Simulation summary

Calculations on an isolated sheet of W2Mo3S2Se8 in #8 (2 monolayers) with r²SCAN+D3(BJ) yield an effective mass of electrons of 0.50 m0.
Experimentally, undoped CuInS2 (I-42d) has a band gap of 1.54 eV (direct). With HSE06, we obtain for Ca at the In position (CaIn) in chalcopyrite copper indium disulfide (substitution level 1/8) a computed max. energy gap near EF of 1.320 eV and a computed ε(lowest unoccupied) − ε(highest occupied) of 0.000 eV.
Calculations on Cu5Zn6(010) surface in #71 (slab thickness = 9.4 Å) with HSE12s (remark: doubtful: it includes the strain energy of another functional's geometry) yield a surface formation energy of 1.22 J/m^2.
With SevenNet-0 (machine-learned potential), we obtain for BeHg3Te4 in P-43m a volume of 32.6 Å³/atom.
Calculations on a neutral Al self-interstitial (Al_i) in In3Al5P8 in #160 (vs. pure elements, 48 atoms/cell) with LDA (remark: doubtful: it includes the strain energy of another functional's geometry) yield a formation enthalpy of 2.67 eV.
Calculations on RuRhPt2Al4 in #99 with TM yield a mean density of states in a window of roughly ±0.4 eV centred on EF of 0.285 states/eV per atom.
Calculations on rhombohedral europium oxide fluoride(0001) surface (slab thickness = 12.8 Å) with r2SCAN yield a largest atomic spin magnetic moment of 5.915 μ_B.
With SG4, we obtain for Zn2Al3InSi2N8 in C2 an effective mass of electrons of 0.28 m0.
With SCAN+rVV10, we obtain for P substituting for B in Sc2Rh5AlB2 in P4/mbm (1 in 8) (remark: doubtful: it includes the strain energy of another functional's geometry) a substitutional energy of -0.14 eV.
Calculations on Sc at the Au position (ScAu) in α-TiAu (substitution level 1/16) with HSE06 yield a mean density of states in a window of roughly ±0.4 eV centred on EF of 0.429 states/eV per atom.
With r2SCAN, we obtain for a neutral vacancy on the As sublattice (VAs) (4-fold site) in AlB3P2As2 in #156 (supercell size: 32 atoms) a mean density of states in a window of roughly ±0.4 eV centred on EF of 0.158 states/eV per atom.
As measured, undoped La2Sn2O7 (pyrochlore, Fd-3m) has a band gap of 4.5 eV. With HISS, we obtain for Ti at the La position (TiLa) in La2Sn2O7 (lanthanum stannate) in #227 (substitution level 1/8) (remark: doubtful) a computed max. energy gap near EF of 3.484 eV.
With HSE06, we obtain for the (100) surface of Pb7S2Se2Te3 in P-1 (8.9 Å film) a computed band-gap energy of 0.96 eV.
With PBEsol, we obtain for a neutral Rh interstitial in LaRhC2 in P41 (32-atom cell, from the pure elements) a formation enthalpy of 1.54 eV.
With r2SCAN, we obtain for CaVB4 in #191 a cell length a of 3.042 Å and a unit-cell parameter c of 7.240 Å.
Calculations on Hg at the In position (HgIn) in YSc2InN4 in #74 (substitution level 1/4) with r2SCAN yield a cell length a of 6.565 Å, a cell parameter along the b axis of 6.610 Å, a unit-cell parameter c of 9.337 Å, an avg. dopant–NN distance (6 neighbors) of 2.465 Å and a per-atom volume change ΔV/V0 of 0.688 %.
With r2SCAN, we obtain for a neutral In-on-Ga antisite (InGa) in In2GaAlSb4 in #115 (vs. pure elements, 32 atoms/cell) a formation enthalpy of -0.06 eV.
With PET-OMat-S (machine-learned potential), we obtain for SmPt2Ge2(100) surface in #129 (slab thickness = 4.3 Å) a surface formation energy of 0.95 J/m^2.
With SevenNet-l3i5 (machine-learned potential), we obtain for BaSn2O3 in #74 (remark: doubtful: it relaxed to a cell whose proportions differ from the given one's by over 8%) a volume of 23.0 Å³/atom.
With r2SCAN, we obtain for Sc at the La position (ScLa) in a sheet of LaTlI (substitution level 1/8) a cell length a of 4.700 Å, a thickness excluding van der Waals radii of 8.375 Å and an areal strain based on area per atom of -1.591 %.
Calculations on an isolated sheet of HfZr4Se10 in #12 (layer number N = 1) with r²SCAN+D3(BJ)-ATM yield an ionization energy of 5.96 eV.
Calculations on MgZnS2(001) surface in #62 (slab thickness = 20.6 Å) with r²SCAN+D3(BJ)-ATM yield a computed direct band gap of 2.840 eV.
With HSE06, we obtain for Ra at the Cs position (RaCs) in CsNO2 (caesium nitrite) in #152 (substitution level 1/9) (remark: doubtful: it includes the strain energy of another functional's geometry) a substitutional energy of -0.08 eV.
Calculations on Zr at the Ti position (ZrTi) in Ti2Co3Al in #65 (substitution level 1/8) with MACE-MPA-0 (machine-learned potential) yield a substitutional energy of 0.55 eV.
Experimentally, UOTe (P4/nmm) has an ordered moment of 2 μB (PbFCl type, for U). With r2SCAN, we obtain for UOTe (uranium oxide telluride) in #129 a largest atomic spin magnetic moment of 2.066 μ_B.
Calculations on vanadium at the Ga position in α-gallium mononitride (substitution level 1/24) with HSE06 yield a computed ε(lowest unoccupied) − ε(highest occupied) of 2.281 eV, a total spin magnetic moment of the cell of 2 μ_B and a largest atomic spin magnetic moment of 1.614 μ_B.
Calculations on VMoC(11-20) surface in #156 (slab thickness = 7.4 Å) with LDA yield a mean density of states in a window of roughly ±0.2 eV centred on EF of 0.942 states/eV per atom.
In the lab, Ni (Fm-3m) shows a mean surface energy of 2.28 J/m² (solid-vapor surface). With MEAM (force field), we obtain for the (111) surface of Ni in Fm-3m (8.0 Å film) a surface formation energy of 1.60 J/m^2.
Calculations on Ti5Ta5W2 in #12 with vdW-DF3-opt2 yield a mean density of states in a window of roughly ±0.4 eV centred on EF of 1.378 states/eV per atom.
Calculations on Zr6N6TeS2 in P-31m with mBEEF yield an effective mass of electrons of 0.43 m0.
Calculations on Sc2HfB6(10-10) surface in #191 (slab thickness = 9.4 Å) with HSE12 yield a WF of 3.81 eV.
With r2SCAN, we obtain for the (010) facet of NaO3 (sodium ozonide) in #44 (slab thickness = 8.1 Å) a WF of 5.54 eV.